1. VCu3Cs2F12 (Cm): r²SCAN+U 5p orbital population per Cs atom (occupied states) 6.0, centre of gravity of the occupied Cs 5p states with respect to the top of the valence band -6.67 eV, 3d orbital population per Cu atom (occupied states) 9.1, centre of gravity of the occupied Cu 3d states with respect to the top of the valence band -3.51 eV, 3d orbital population per V atom (occupied states) 2.7, centre of gravity of the occupied V 3d states with respect to the top of the valence band -4.10 eV
2. Ga2InPtLa (P4/nmm): r2SCAN 4p orbital population per Ga atom (occupied states) 2.1, gallium 4p band centre (filled states only, Fermi level at zero) -3.07 eV
3. zirconium diarsenide (ZrAs2) (P4/nmm): r2SCAN 4d orbital population per Zr atom (occupied states) 3.0, zirconium 4d band centre (filled states only, Fermi level at zero) -2.88 eV, 4s orbital population per As atom (occupied states) 1.6, arsenic 4s band centre (filled states only, Fermi level at zero) -11.00 eV, 4p orbital population per As atom (occupied states) 3.5, arsenic 4p band centre (filled states only, Fermi level at zero) -3.31 eV
4. Zr2Mg2BaO7 (I4/mmm): r2SCAN 5p orbital population per Ba atom (occupied states) 5.9, centre of gravity of the occupied Ba 5p states with respect to the top of the valence band -11.18 eV, 4d orbital population per Zr atom (occupied states) 1.8, centre of gravity of the occupied Zr 4d states with respect to the top of the valence band -3.23 eV, 2p orbital population per O atom (occupied states) 5.2, centre of gravity of the occupied O 2p states with respect to the top of the valence band -2.20 eV
5. CsGeBrF2 (P2_1/m): r²SCAN+rVV10 4p orbital population per Br atom (occupied states) 5.5, centre of gravity of the occupied Br 4p states with respect to the top of the valence band -1.49 eV, 2p orbital population per F atom (occupied states) 5.6, centre of gravity of the occupied F 2p states with respect to the top of the valence band -4.02 eV
6. UNiBi2O8 (Cmmm): r²SCAN+U 6s orbital population per Bi atom (occupied states) 1.5, bismuth 6s band centre (filled states only, Fermi level at zero) -8.94 eV, 6p orbital population per Bi atom (occupied states) 1.1, bismuth 6p band centre (filled states only, Fermi level at zero) -5.07 eV, 3d orbital population per Ni atom (occupied states) 8.2, nickel 3d band centre (filled states only, Fermi level at zero) -3.75 eV
7. C24H36N10Ni (P-1): r²SCAN+rVV10 3d orbital population per Ni atom (occupied states) 8.5, centre of gravity of the occupied Ni 3d states with respect to the top of the valence band -0.98 eV, 2p orbital population per C atom (occupied states) 2.8, centre of gravity of the occupied C 2p states with respect to the top of the valence band -6.33 eV, 2p orbital population per N atom (occupied states) 3.5, centre of gravity of the occupied N 2p states with respect to the top of the valence band -5.12 eV
8. BaGeS2 (Pmc21): r²SCAN+rVV10 5p orbital population per Ba atom (occupied states) 6.0, centre of gravity of the occupied Ba 5p states with respect to the top of the valence band -12.14 eV, 4s orbital population per Ge atom (occupied states) 1.7, centre of gravity of the occupied Ge 4s states with respect to the top of the valence band -6.92 eV, 4p orbital population per Ge atom (occupied states) 2.2, 3p orbital population per S atom (occupied states) 4.9
9. ordered Hf0.5Ti0.5Bi2 (I422): r²SCAN+rVV10 6p orbital population per Bi atom (occupied states) 3.3, bismuth 6p band centre (filled states only, Fermi level at zero) -3.13 eV
10. W2YLaC3 (Cm): r2SCAN 2p orbital population per C atom (occupied states) 3.2, carbon 2p band centre (filled states only, Fermi level at zero) -3.58 eV
11. BiAu2BaP (P2_1/m): r²SCAN+rVV10 5p orbital population per Ba atom (occupied states) 6.0, barium 5p band centre (filled states only, Fermi level at zero) -13.82 eV, 5d orbital population per Au atom (occupied states) 9.7, gold 5d band centre (filled states only, Fermi level at zero) -4.83 eV, 6s orbital population per Bi atom (occupied states) 1.9, bismuth 6s band centre (filled states only, Fermi level at zero) -10.91 eV
12. BiEu2S4 (Pnma): r2SCAN 5d orbital population per Eu atom (occupied states) 1.6, 4f orbital population per Eu atom (occupied states) 6.6, europium 4f band centre (filled states only, Fermi level at zero) -0.60 eV, 6s orbital population per Bi atom (occupied states) 1.9, bismuth 6s band centre (filled states only, Fermi level at zero) -10.27 eV, 6p orbital population per Bi atom (occupied states) 2.1
13. Sn4Ir3NiBa2 (P-4m2): r2SCAN 5p orbital population per Ba atom (occupied states) 6.0, barium 5p band centre (filled states only, Fermi level at zero) -13.25 eV, 3d orbital population per Ni atom (occupied states) 9.0, nickel 3d band centre (filled states only, Fermi level at zero) -1.54 eV, 5d orbital population per Ir atom (occupied states) 8.3, iridium 5d band centre (filled states only, Fermi level at zero) -2.33 eV
14. ScMgHf2 (P4mm): r2SCAN 3d orbital population per Sc atom (occupied states) 1.9, scandium 3d band centre (filled states only, Fermi level at zero) -1.00 eV, 5d orbital population per Hf atom (occupied states) 3.2, hafnium 5d band centre (filled states only, Fermi level at zero) -1.59 eV
15. Bi3Sr4Ba2F2 (I4/mmm): r²SCAN+rVV10 2p orbital population per F atom (occupied states) 5.8, fluorine 2p band centre (filled states only, Fermi level at zero) -8.40 eV
16. KRbGeSeS2 (C2/m): r²SCAN+rVV10 4p orbital population per Rb atom (occupied states) 6.0, centre of gravity of the occupied Rb 4p states with respect to the top of the valence band -10.03 eV, 3p orbital population per K atom (occupied states) 6.0, centre of gravity of the occupied K 3p states with respect to the top of the valence band -12.92 eV, 4s orbital population per Ge atom (occupied states) 1.2, centre of gravity of the occupied Ge 4s states with respect to the top of the valence band -9.52 eV